Computed values

Formula; Symmetry; Functional; Result
MgIn4Sn3; Immm; r2SCAN; density 6.60 g/cm³
CsLaTe3O8; P-1; r2SCAN; "mean atoms-in-molecules (AIM) basin volume for Cs 36.8 Å³; mean atoms-in-molecules (AIM) basin volume for La 19.0 Å³; mean atoms-in-molecules (AIM) basin volume for Te 17.8 Å³; mean atoms-in-molecules (AIM) basin volume for O 16.4 Å³"
YPd2GeSi; P4/nmm; r2SCAN; "real part ε1 of the complex permittivity for 633 nm light -9.1; imaginary part of the dielectric function at 633 nm 12"
KCu2NbSe4; Ama2; r2SCAN+rVV10; "hydrostatic pressure coefficient of the energy gap -34.1 meV/GPa; calculated bandgap volume deformation potential αV 0.90 eV; calculated direct band gap deformation potential ∂Eg,dir/∂ln V 0.71 eV; bulk modulus B 26.3 GPa"
MgZn2(AsO4)2; P21/c; HSE06; "calculated minimum direct energy gap 5.02 eV; bandgap calculated with spin–orbit coupling (SOC) 4.88 eV"
C26H42Cl4N4O; P1; r2SCAN+rVV10; "mean Bader charge on carbon atoms 0.14 e; mean Bader charge on hydrogen atoms 0.13 e; mean Bader charge on oxygen atoms -1.24 e; mean Bader charge on nitrogen atoms -1.22 e; mean Bader charge on chlorine atoms -0.76 e"
Fr4H2S; I-42d; r2SCAN+rVV10; "mean Bader charge on francium atoms 0.75 e; mean Bader charge on hydrogen atoms -0.76 e; mean Bader charge on sulfur atoms -1.47 e"
GaIrSe3; Pnma; r2SCAN; V/N 24.6 Å³/atom
CsLu(BH4)4; I41/a; r2SCAN; "B 2p electron count per atom (filled states) 2.7; DOS-weighted average of E − E_VBM over occupied B 2p states -1.05 eV; H 1s electron count per atom (filled states) 0.9; DOS-weighted average of E − E_VBM over occupied H 1s states -2.23 eV"
Sr6N3Br2Cl; P-3m1; r2SCAN shifted to the HSE06 gap; "static index of refraction (electronic only) 2.08; high-frequency relative permittivity 4.34; real part of the complex refractive index at 589 nm 2.19; Δn(λ → ∞) 0.018; 589 nm birefringence 0.018; Abbe number 11"
Zr6MnRu5; Immm; r2SCAN; ⟨ε2^inter⟩ (800–2500 nm) 20
Zr3Co2AuAl3; P-62m; r2SCAN; size of the spin moment per cobalt atom with spin-orbit interaction included 1.26 μB
Sr6Rh2Au; P-31m; r2SCAN; "modulus of rigidity 10.4 GPa; elastic modulus 27.5 GPa; negative ratio of transverse to axial strain 0.32; density 4.52 g/cm³; bulk modulus B 25.5 GPa; A^U 0.06"
URuSn; P-62m; r2SCAN; "mean atoms-in-molecules (AIM) basin volume for U 21.1 Å³; mean atoms-in-molecules (AIM) basin volume for Ru 20.9 Å³; mean atoms-in-molecules (AIM) basin volume for Sn 20.5 Å³"
CoVO4; C2/m; r2SCAN+U shifted to the HSE06 gap; "refractive index at 589 nm at 32° to the c axis 2.57; refractive index for 589 nm light polarised parallel to the b-axis 2.66; index of refraction at 589 nm along a principal axis tilted 50° from a 2.79"
LaFeGe2O7; P21/c; r2SCAN+U; "mean atoms-in-molecules (AIM) basin volume for La 17.6 Å³; mean atoms-in-molecules (AIM) basin volume for Fe 8.7 Å³; mean atoms-in-molecules (AIM) basin volume for Ge 7.9 Å³; mean atoms-in-molecules (AIM) basin volume for O 14.4 Å³"